the TS of the silylation BBr₃(g) + Si₂Cl₆(g) → BBr₂SiCl₃(g) + SiBrCl₃(g) (via the spin-singlet route) was studied in ωB97X-D3(BJ), where its B-Br distance (breaking bond) equals 1.98 Å, its B-Br Mayer bond order (breaking bond) equals 1.10, its Si-Si distance (breaking bond) equals 2.72 Å, its Si-Si Mayer bond order (breaking bond) equals 0.44, its B-Si distance (forming bond) equals 2.42 Å and its B-Si Mayer bond order (forming bond) equals 0.42.
the gas-phase ligand exchange BBr2CH3 + Al(CH3)3 → BBr(CH3)2 + Al(CH3)2Br was studied in ωB97X-D3(BJ), where its B-Br distance (reacting bond in the first reactant) equals 1.91 Å, its B-Br Mayer bond order (reacting bond in the first reactant) equals 1.33, its Hirshfeld charge on the B in the first reactant equals 0.14 e, its Al-C distance (reacting bond in the second reactant) equals 1.96 Å, its Al-C Mayer bond order (reacting bond in the second reactant) equals 1.05 and its Hirshfeld charge on the Al in the second reactant equals 0.59 e.
Within ωB97X-D3(BJ), the TS of the protolysis BBr(OCH₃)₂(g) + CH₃OH(g) → B(OCH₃)₃(g) + HBr(g) (via the spin-singlet route) is found to have a B-Br distance (breaking bond) of 2.52 Å, a B-Br Mayer bond order (breaking bond) of 0.52, a H-O distance (breaking bond) of 1.02 Å, a H-O Mayer bond order (breaking bond) of 0.75, a B-O distance (forming bond) of 1.55 Å and a B-O Mayer bond order (forming bond) of 0.79.